First-principles data

When the Hf$_\text{Ta}$ defect (next to 4 Ta and 4 W) in Ta$_4$W$_3$ [#166] (1 in every 16 substituted) is calculated with HSE06, the average DOS within approximately ±0.4 eV of the Fermi level is 0.707 states/eV per atom.

When Rh substituting for Co in Ir7Co [Fm-3m] (1 in 4) is calculated with r2SCAN, the average DOS within approximately ±0.4 eV of the Fermi level is 0.916 states/eV per atom, the near-E$_F$ spin polarization is 0.37 % and the maximum spin magnetic moment on a single atom is 2.196 μB.

We ran r2SCAN on a neutral Ba vacancy in BaRh2B2 [I4/mmm] (25-atom cell) and found that its average DOS within approximately ±0.4 eV of the Fermi level is 0.287 states/eV per atom.

When the Li$_\text{Cu}$ defect (site 1 of 2) in Cu$_3$SbSe$_4$ [#121] (1 in every 12 substituted) is calculated with LDA, the average DOS within approximately ±0.4 eV of the Fermi level is 0.360 states/eV per atom.

When the neutral v$_\text{Se}$ defect (next to 1 Ta and 2 W) in a sheet of S$_2$Se$_2$TaW (supercell size: 36 atoms) is calculated with r2SCAN+SOC, the average DOS within approximately ±0.4 eV of the Fermi level is 0.361 states/eV per atom.

We ran r2SCAN on the neutral v$_\text{Au}$ defect in AuIn$_4$Ni [#123] (supercell size: 24 atoms) and found that its average DOS within approximately ±0.4 eV of the Fermi level is 0.419 states/eV per atom.

We ran r2SCAN+SOC on Cu$_2$GeTe$_3$ (copper germanium telluride) [#9] and found that its average DOS within approximately ±0.4 eV of the Fermi level is 0.195 states/eV per atom.

We ran rVV10 on the Cd$_\text{Ag}$ defect in AgS$_2$ [#69] (1 in every 10 substituted) and found that its average DOS within approximately ±0.4 eV of the Fermi level is 0.228 states/eV per atom.

When PtRhSi$_2$Y [#129] is calculated with PBEsol, the average DOS within approximately ±0.4 eV of the Fermi level is 0.367 states/eV per atom.

When a neutral Pt vacancy in Hf5Pt3 [P63/mcm] (32-atom cell) is calculated with HSE06, the average DOS within approximately ±0.4 eV of the Fermi level is 0.519 states/eV per atom.

We ran r2SCAN on the neutral v$_\text{Y}$ defect (site 2 of 2) in In$_3$Y [#12] (supercell size: 36 atoms) and found that its average DOS within approximately ±0.4 eV of the Fermi level is 0.420 states/eV per atom.

We ran PBEsol on the neutral In$_\text{Sb}$ defect (4-fold site) in Ca$_2$InPd$_4$Sb$_3$ [#115] (supercell size: 30 atoms) and found that its average DOS within approximately ±0.4 eV of the Fermi level is 0.486 states/eV per atom.

When the neutral Hf$_\text{Ga}$ defect in ordered Hf$_2$In$_{0.5}$Ga$_{0.5}$ [#124] (supercell size: 24 atoms) is calculated with PBEsol, the average DOS within approximately ±0.4 eV of the Fermi level is 0.835 states/eV per atom.

We ran BEEF-vdW on the neutral C$_\text{i}$ defect in Al$_6$Co$_3$NiRu$_2$ [#47] (supercell size: 24 atoms) and found that its average DOS within approximately ±0.4 eV of the Fermi level is 0.431 states/eV per atom, its near-E$_F$ spin polarization is 5.86 %, its M$_{tot}$ per cell is 1.55 μB and its maximum spin magnetic moment on a single atom is 0.352 μB.

We ran LDA on the neutral Ru$_\text{Mo}$ defect in Al$_3$MoRu$_4$ [#139] (supercell size: 32 atoms) and found that its average DOS within approximately ±0.4 eV of the Fermi level is 0.605 states/eV per atom.

When CoFeTaTi [#216] is calculated with optB88-vdW, the average DOS within approximately ±0.4 eV of the Fermi level is 0.974 states/eV per atom, the near-E$_F$ spin polarization is 29.12 % and the maximum spin magnetic moment on a single atom is 1.043 μB.

When PtIn6 [P4/mmm] is calculated with OFR2, the average DOS within approximately ±0.4 eV of the Fermi level is 0.471 states/eV per atom.

When Mg$_5$NiPd$_4$ [#123] is calculated with PBEsol, the average DOS within approximately ±0.4 eV of the Fermi level is 0.337 states/eV per atom.

We ran PBEsol on the neutral v$_\text{N}$ defect (next to 3 Mg and 3 Ta) in Mg$_5$N$_8$Ta$_3$ [#166] (supercell size: 32 atoms) and found that its average DOS within approximately ±0.4 eV of the Fermi level is 0.187 states/eV per atom.

When Ni3Sb2As2 [P21/c] is calculated with PBEsol, the average DOS within approximately ±0.4 eV of the Fermi level is 0.509 states/eV per atom.

When Fe substituting for Pt (next to 11 Cu and 1 Pt) in Pt3Cu8 [C2/m] (1 in 9) is calculated with r2SCAN, the average DOS within approximately ±0.4 eV of the Fermi level is 0.366 states/eV per atom, the near-E$_F$ spin polarization is -15.49 %, the M$_{tot}$ per cell is 3.341 μB and the maximum spin magnetic moment on a single atom is 3.182 μB.

We ran r2SCAN on the neutral Ge$_\text{Si}$ defect in ordered TiSi$_{0.5}$Ge$_{1.5}$ [#21] (supercell size: 36 atoms) and found that its average DOS within approximately ±0.4 eV of the Fermi level is 0.363 states/eV per atom.

We ran HSE06 on CrTi3C2N2 [P4mm] and found that its average DOS within approximately ±0.4 eV of the Fermi level is 0.155 states/eV per atom and its maximum spin magnetic moment on a single atom is 2.454 μB.

We ran HSE06 on V$_3$W$_5$ [#123] and found that its average DOS within approximately ±0.4 eV of the Fermi level is 0.509 states/eV per atom.

When the neutral Zn$_\text{Rh}$ defect (next to 2 Ir, 8 Rh and 2 Zn) in IrRh$_6$Zn [#123] (supercell size: 32 atoms) is calculated with r2SCAN, the average DOS within approximately ±0.4 eV of the Fermi level is 1.015 states/eV per atom.

We ran PBEsol on Ag substituting for Pt (site 3 of 3) in Y2Pt3Pd3 [Pmmm] (1 in 12) and found that its average DOS within approximately ±0.4 eV of the Fermi level is 0.598 states/eV per atom.

We ran PBEsol on AsNi$_2$ [#225] and found that its average DOS within approximately ±0.4 eV of the Fermi level is 0.802 states/eV per atom.

We ran v2-sregTM on the neutral Zn$_\text{Zr}$ defect (site 2 of 2) in ScZn$_5$Zr$_4$ [#123] (supercell size: 40 atoms) and found that its average DOS within approximately ±0.4 eV of the Fermi level is 0.703 states/eV per atom.

We ran PBEsol on Cr$_4$Te$_8$V [#164] and found that its average DOS within approximately ±0.4 eV of the Fermi level is 0.589 states/eV per atom, its near-E$_F$ spin polarization is 65.99 % and its maximum spin magnetic moment on a single atom is 2.959 μB.

We ran HSE06+D3(BJ) on the Pb$_\text{Sn}$ defect in S$_3$SeSnTa [#156] (1 in every 4 substituted) and found that its average DOS within approximately ±0.4 eV of the Fermi level is 0.242 states/eV per atom.

When Zn2Ga3Al6 [R-3m] is calculated with r2SCAN, the average DOS within approximately ±0.4 eV of the Fermi level is 0.339 states/eV per atom.

We ran HSE03 on a neutral In vacancy (next to 12 Cu, 3 Hf and 1 In) in HfCu8In3 [P1] (36-atom cell) and found that its average DOS within approximately ±0.4 eV of the Fermi level is 0.229 states/eV per atom.